formula  case  theory  remark  result
methylated amorphous SiO2 (a model of SiOCH), with 2.8 Si-CH3 and 1.4 OH per nm², carrying the product of O-H* + Ru(tmm)(CO)3 → O-Ru(CO)3(tmm·H)*  reaction Ru(CO)3(tmm·H)* + H2 → Ru(CO)2(tmm·H)(H2)* + CO, 1.45 nm² cell  r²SCAN+rVV10  not checked against measurements; one patch of a glass that a learned potential made; the precursor's own reaction is doubtful; the slab may have a lower form  adsorbed-product state energy with respect to the isolated reactants 0.97 eV; ΔE_rxn (separated reactants → separated products) 1.14 eV; E_des of the gaseous product 0.17 eV
otherwise clean Si(001)-2×1, with its top three layers of Ge  reaction Cl* + H* → HCl(g) (recombinative desorption) at the two atoms of one dimer (Ge-Cl and Ge-H), 2.36 nm² cell  RPBE//r²SCAN+rVV10  not checked against measurements  reaction energy including product desorption 1.23 eV; ΔE_rxn (adsorbed products, before desorption) 1.51 eV; desorption energy of the gas-phase product -0.28 eV
surface reaction CH3CH2CHC_ads → CH3CHCHC_ads + H_ads on single-crystal Ru(10-15)  -  rev-vdW-DF2  not checked against measurements  surface reaction energy ΔE, each adsorbate in its own cell -0.60 eV
reaction Al(CH3)Br2* → AlBr2* + CH3* on Al-terminated γ-TiAl(110)  -  RPBE//rev-vdW-DF2  this method puts whole depositions too far uphill  surface reaction energy ΔE, each adsorbate in its own cell 0.16 eV